We ran RPBE//rev-vdW-DF2 on the reaction Al(CH3)3I* → Al(CH3)3* + I* on Mo(110) (remark: an adsorbate has partly split; a pose with a barely broken bond is lower; further bonds break past the saddle) and found that its activation barrier from the adsorbed reactant is 0.10 eV.